DFT results

Formula & Space group & System & Theory & Remark & Result \\
\hline
KHgS & C2/m, #12 & (001) slab, 7.1 Å film & GGA-PBEsol & - & calculated E_gap 1.15 eV \\
Na2Cu2ZrS4 & C2/m, #12 & (001) slab, 6.5 Å film & HSE12s & - & calculated E_gap 1.05 eV \\
TiGe2 & P6222, #180 & (0001) slab, 11.3 Å film & LDA & - & E_surf 1.83 J/m² \\
InGa4NAs4 & Cm, #8 & - & r2SCAN+D3(BJ)-ATM & - & formation enthalpy -0.31 eV/atom \\
La5SiTe4 & I4/m, #87 & (110) slab, 14.2 Å film & r²SCAN & - & E_surf 0.60 J/m² \\
LaYAgAl & F-43m, #216 & - & r²SCAN & - & density of states within about 0.2 eV of the Fermi energy 0.832 states/eV per atom; ⟨vF⟩ 2.365 10⁵ m/s \\
Ag5Al2 & I4/mmm, #139 & (110) slab, 10.8 Å film & PET-MAD-S 1.6 (machine-learned potential) & - & E_surf 1.01 J/m² \\
Y4AsTe3 & I4/mmm, #139 & - & r²SCAN & - & density of states within about 0.2 eV of the Fermi energy 0.413 states/eV per atom \\
Rb2KTcO4 & I-4, #82 & (100) slab, 6.3 Å film & SCAN+rVV10 & - & VBM depth below vacuum 2.71 eV \\
CaNb3O8 & Cm, #8 & neutral native Nb interstitial, 36-atom cell & GGA-PBEsol & - & density of states within about 0.4 eV of the Fermi energy 0.382 states/eV per atom \\
La4Se3SO4 & Cm, #8 & - & SevenNet-l3i5 (machine-learned potential) & - & speed of sound (shear waves, polycrystal) 2.337 km/s; Debye temperature (elastic) 283.7 K \\
Hf6Re2WPt3 & Cmmm & - & PET-OMat-S (machine-learned potential) & - & V/N 18.0 Å3/atom \\
Cu2PtC6N8H6 & P-3m1, #164 & - & HISS & - & calculated width of the largest electronic gap close to EF 4.538 eV; calculated HOMO-LUMO energy gap ΔEHL 4.538 eV \\
BaSnTi2O6 & P4mm, #99 & O-site N (site 4 of 4), 1 in 24 & HSE & - & energy of substitution 4.93 eV \\
BaAu2GaAl & I-4m2, #119 & (100) slab, 6.7 Å film & SG4 & - & density of states within about 0.2 eV of the Fermi energy 0.502 states/eV per atom \\
Pd5Au2Sb & I4/mmm, #139 & - & PET-OMat-S (machine-learned potential) & without LO-TO splitting & top zone-centre optical mode 190 1/cm \\
Ni2CuAl3 & P4/mmm, #123 & - & HSE & - & density of states within about 0.2 eV of the Fermi energy 0.238 states/eV per atom \\
SnPt4S3Se7 & P3m1, #156 & S-site As (site 2 of 3), 1 in 12 & optB88-vdW & - & calculated HOMO-LUMO energy gap ΔEHL 0.000 eV \\
BaIn4Ga3 & P4/mmm, #123 & neutral Ga vacancy (8-fold site), 32-atom cell, from the pure elements & r2SCAN+D4+SOC & doubtful: it includes the strain energy of another functional's geometry & energy of formation 0.20 eV \\
Sc2Pd3Al & P-3m1, #164 & Al-site Cd, 1 in 8 & r²SCAN & - & unit cell dimension a 4.558 Å; unit-cell parameter c 11.14 Å; average nearest-neighbor distance at the 8-coordinate dopant site 2.891 Å; lattice volume change on a per-atom basis 0.629 % \\
VW2GeSi5 & Fmm2, #42 & (100) slab, 9.0 Å film & HSE & - & density of states within about 0.2 eV of the Fermi energy 0.480 states/eV per atom \\
NbFe2In & Fm-3m, #225 & (110) slab, 4.3 Å film & GGA-PBEsol & - & net spin moment 0.40 Bohr magnetons per atom \\
RuPt2NiAl4 & I4/mmm, #139 & Ni-site Co, 1 in 4 & GGA-PBEsol & - & energy of substitution 0.15 eV \\
NbPd6Zn & P4/mmm, #123 & - & r²SCAN & - & density of states within about 0.4 eV of the Fermi energy 0.467 states/eV per atom \\